Computed values

According to rev-vdW-DF2, decomposition of surface-bound CH$_3$NH to CH$_3$N* and H* on Ru/Si-terminated CsCl-type RuSi (110) (remark: not checked against measurements) has a ΔE$_r$ (each adsorbed species calculated separately) of -0.19 eV.
According to r2SCAN + T-matrix and Boltzmann transport, an interstitial Cl atom in Si ([defect] = 1×10²⁰ cm⁻³, q = +1, ignoring scattering from mobile carriers) (remark: this method missed its lab check on dopants that give free carriers; rough, as an atom is too loosely held to be harmonic) has a phonon thermal conductivity k$_{ph}$ at room temperature for a Casimir length of 20 nm of 14.1 W/(m·K), a phonon thermal conductivity k$_{ph}$ at room temperature for a Casimir length of 100 nm of 28.5 W/(m·K) and a phonon thermal conductivity k$_{ph}$ at room temperature for a Casimir length of 1000 nm of 49.7 W/(m·K).
At the ωB97M-V//r2SCAN+rVV10 level, the reaction Co* + 2 Cl* + HNMe2(g) → Co vacancy + CoCl(NMe2)(g) + HCl(g) at a top Co atom (originally bonded to 5 Cl) on (10$\bar{1}$4) CoCl$_2$ (in-plane supercell area: 1.49 nm2) (remark: r2SCAN+rVV10 missed its lab check on which materials etch) shows a ΔE$_{overall}$ per atom removed of 4.19 eV.
At the ωB97X-D3(BJ) level, gaseous SnOBr⁻ (singlet, anion of: bromooxotin) shows an E$_{ZPE}$ of 0.070 eV.
According to ωB97X-D3(BJ), the gas-phase abstraction Ru(C2H5)Cp(CO)2 + NH2 → Ru(CH3CH)Cp(CO)2 + NH3 has a q$_{Hirshfeld}$(Ru) in product 1 of 0.33 e, a r(N–H) for the bond formed in the second product of 1.01 Å, a BO_Mayer(N–H) of the new bond in product 2 of 1.00 and a charge on the nitrogen centre in the second product by Hirshfeld partitioning of -0.33 e.
At the RPBE + Boltzmann transport level, LaPd$_2$Si$_2$ (space group I4/mmm, no. 139) (remark: the same calculation in r2SCAN missed its lab check) shows a phonon-limited electrical resistivity along a at 673 K of 63.3 μΩ-cm, a phonon-limited electrical resistivity along c at 673 K of 27.3 μΩ-cm and a ρ$_{ph}$,avg at 673 K (average over directions) of 44.0 μΩ-cm.
At the HSE06 ΔSCF on r2SCAN+rVV10 geometries level, a C atom (in a molecule with no bond to the surface; bonded to 3 H and C; one of 3 alike) of intact adsorbed dicobalt hexacarbonyl tert-butylacetylene on a-SiO$_2$ functionalized with OH at 4.1 groups/nm² (0.69 nm⁻² coverage) (remark: not checked against measurements; one small patch, and a learned potential made the glass; the surface is metastable, as it has a lower form) shows a core-level C 1s binding-energy shift (relative to C bonded to 3 H and C in gaseous CCTBA) of -1.18 eV.
At the HSE06-D3(BJ)//r2SCAN+rVV10 level, the reaction CH3* + H* → CH4(g) (recombinative desorption) at two neighbouring top atoms (N-CH3 and N-H) on H-precovered GaN(000$\bar{1}$), reaction site excepted (H on 3 of every 4 surface atoms, 1.05 nm² slab cell) (remark: r2SCAN+rVV10 missed its lab check on barriers; a higher saddle may lie on the way; a spin crossing wasn't calculated; its electronic state is in doubt; the saddle covers only part of the step) shows a reverse activation energy from the adsorbed products of 0.41 eV.
At the r2SCAN on r2SCAN+rVV10 geometries level, a Cl atom (bonded to Al, and to In of the surface) of intact adsorbed AlCl3 on clean amorphous InGaZnO$_4$ (0.86 nm⁻² coverage) (remark: one small patch, and a learned potential made the glass) shows a Bader charge on Cl in the ground state of -0.73 e, a Cl Bader charge (core-hole state, incl. hole charge) of 0.01 e and a Bader electron gain ΔN of the adsorbate in response to core ionization (overestimates the transferred charge) of 0.23.
At the ωB97X-D3(BJ) level, the transition structure for formation of GeH$_3$CH$_3$ and AlH(CH$_3$)$_2$ via gas-phase ligand exchange of GeH$_4$ with Al(CH$_3$)$_3$ (singlet-state reaction) shows a forming Al–H bond length of 1.67 Å and a Mayer bond order between the bond-forming Al and H atoms of 0.48.
At the r2SCAN+rVV10 level, GaN (wurtzite), Sc content 33.3% of cation sites ((0001) film, ε$_{xx}$ = ε$_{yy}$ = +2%, single SQS cell (Ga$_{32}$Sc$_{16}$N$_{48}$)) (remark: this method missed its lab check) shows an in-plane optical dielectric constant (perpendicular to c) of 5.86 and an out-of-plane optical dielectric constant (parallel to c) of 6.01.
According to optB88-vdW//rev-vdW-DF2, MoO$_2$F(ads) → MoO$_2$(ads) + F(ads) on Mo(110) at a C precoverage of 7.1 nm⁻² (periodic surface cell of 1.12 square nanometres) (remark: the same calculation in rev-vdW-DF2 missed its lab check on clean surfaces' barriers; the surface itself rearranges; the layer has a lower arrangement that the search missed; the barrier may be too high, as the path starts above the reactants' lowest state; the search may have missed a lower arrangement of the layer; may include a further rebuilding of the surface; DFT didn't follow the whole path) has a forward activation barrier from the adsorbed reactant of 0.66 eV.
At the B2GP-PLYP-D3(BJ)//ωB97X-D3(BJ) level, the gas-phase dissociative electron attachment e⁻ + MoO2H2 → Mo(O)H2 + O⁻ (remark: not checked against measurements) shows a thermochemical onset at 0 K of 5.44 eV.
According to one-shot HSE06 on r2SCAN+rVV10 orbitals and geometries, a free-standing (011) film of 8 cation layers cut from polar orthorhombic (Pca21) HfO2 (polar axis c, with 3 HF taken up on each face per 37 Å² cell) (remark: not checked against measurements) has a ΔE$_{bulk}$ of the parent phase relative to the m-phase (P21/c) of 71.9 meV per cation.
According to harmonic transition-state theory on rev-vdW-DF2, the reaction CH3NC(CH3)NC* → CH3CNCH3* + CN* on Al/Rh-terminated RhAl(110) (remark: this method missed its lab check on barriers; a lower minimum than the products' lies just after the saddle) has a log10 of the backward rate constant in site⁻¹ s⁻¹ at 300 °C and unit coverages of 3.8.
At the ωB97X-D3(BJ) level, the reaction of TiBr$_4$ with SiH$_2$Cl$_2$ to form Ti(SiHCl$_2$)Br$_3$ and HBr in the gas phase shows a S(products) − S(reactants) at 298 K and 1 bar of -0.7 J/(mol K) and a ΔZPVE from reactants to products of -7.0 kJ mol⁻¹.
According to r2SCAN, an interstitial Cl atom in cubic Dy$_2$O$_3$ has a net atomic charge of Cl from Bader analysis, defect charge state +1 of 0.02 e.
According to harmonic transition-state theory on rev-vdW-DF2, Ru(CH$_3$C(CH)C(CH$_2$)CH$_3$)* → Ru* + CH$_3$C(CH)C(CH$_2$)CH$_3$* on Ru(0001) (remark: this method missed its lab check on barriers) has a log10 of the forward rate coefficient in s⁻¹ at 200 °C of 10.5, a log10 of the forward rate coefficient in s⁻¹ at 300 °C of 10.8, a log10 of the forward rate coefficient in s⁻¹ at 400 °C of 11.1 and a log10 of the backward rate constant in site⁻¹ s⁻¹ at 300 °C and unit coverages of 7.7.
According to PBEsol, the Σ83 (119)[1-10] symmetric tilt grain boundary in diamond-cubic Ge (remark: not checked against measurements; a lower structure may exist; may depend on the cell's size) has an E$_{GB}$ of 0.407 J/m2.
At the transition-state theory with Eckart tunneling on r2SCAN-D4//ωB97X-D3(BJ) (ωB97X-V for some structures) level, the gas-phase silylation reaction Mo(N(CH$_3$)$_2$)4 + SiH$_4$ → Mo(N(CH$_3$)$_2$)3(SiH$_3$) + HN(CH$_3$)$_2$ (remark: not checked against measurements; needs a change of spin, so may be far slower) shows a log10(k$_∞$/cm³ molecule⁻¹ s⁻¹) at 100 °C on the singlet surface of -28.0, a log10(k$_∞$/cm³ molecule⁻¹ s⁻¹) at 200 °C on the singlet surface of -25.0, a log10(k$_∞$/cm³ molecule⁻¹ s⁻¹) at 300 °C on the singlet surface of -22.9 and a log10(k$_∞$/cm³ molecule⁻¹ s⁻¹) at 400 °C on the singlet surface of -21.4.
According to r2SCAN+rVV10, Al$_{0.67}$Sc$_{0.33}$N (wurtzite), Gd content 4.17% of cation sites (stress-free, Al$_{30}$Sc$_{16}$Gd$_2$N$_{48}$ SQS supercell, one configuration) has an average Born effective charge of N perpendicular to the c axis of -2.80 e and a mean BEC of N along c of -2.95 e.
At the transition-state theory on HSE06-D3(BJ) on r2SCAN+rVV10 geometries level, an isolated P atom on suspended monolayer h-BN with one N monovacancy (the relaxed defect's two sides differ, and one is called the upper) (remark: not checked against measurements; only between two bound sites, not for getting free; leaving the opening costs more; rough, by a factor of ten or more; no tunnelling) shows a log10 of the rate of crossing the barrier through the sheet in s⁻¹ (from where it lands from above, 25 °C) of -24.3 and a log10 of the rate of crossing the barrier through the sheet in s⁻¹ (from where it lands from above, 400 °C) of -3.7.
According to PBEsol, AlN (wurtzite), Y content 50% of cation sites (zero stress, one Al$_{24}$Y$_{24}$N$_{48}$ SQS supercell, coherent switching path through the planar layered-hexagonal structure) (remark: the same calculation in r2SCAN+rVV10 missed its lab check; real films switch at far lower fields) has a forward-switching intrinsic E$_c$, from the steepest gradient of the energy–polarization path of 12.1 MV/cm and a backward intrinsic coercive field (maximum-slope estimate from the switching path) of 12.7 MV/cm.
According to rev-vdW-DF2, the elementary step CO$_2$* → CO* + O* at the Al/Ir-terminated (110) surface of IrAl (remark: not checked against measurements) has a ΔE$_r$ (each adsorbed species calculated separately) of -1.29 eV.